Computed values

We ran r²SCAN+U shifted to the HSE06 gap on MgCoSi2O6 [C2/c] and found that its onset of direct absorption at 1 per μm is 4.63 eV, its computed onset above band gap is 0.01 eV and its onset of direct absorption at 10 per μm is 7.31 eV.